Simulation summary

ZrHfSi2 (space group Pmn21) by DFT (PBEsol) -> D(E) averaged from about 0.4 eV below to about 0.4 eV above EF 0.293 states/eV per atom
LaRuIrAsSi (space group #99), 1/1 superlattice by DFT (PBEsol) -> D(E) averaged from about 0.4 eV below to about 0.4 eV above EF 0.486 states/eV per atom